Calculations on Au₅In (P2/m) with DFT (PBEsol) yield a frequency of the lowest Γ-point optical mode (negative values denote imaginary frequencies) of 54.38 1/cm.